First-principles data

Calculations on Li6Ag4Cd2In7AsS20 (space group I-4) with r²SCAN+rVV10 yield a theoretical band-gap energy of 0.5 eV.
With r²SCAN, we obtain for Cd₄Ti₈N₇ (space group R3̄m) a V/N of 12 Å^3/atom.